Simulation summary

Formula, System, Method, Remark, ⁷¹Ga quadrupolar coupling constant C_Q [MHz]
amorphous Ga-Zn-O with Ga:Zn = 5:1, "Ga atom (bonded to 4 O; 3.74 Å from the defect) at interstitial H (charge -1; as H on metal; nearest metals Zn at 1.7 Å, Ga at 1.7 Å, Ga at 2.6 Å, Ga at 2.6 Å and Ga at 3.3 Å)", HSE06 on r2SCAN geometries, such values missed their lab check; a learned potential made the glass; usually not the lowest form at this charge, 32.3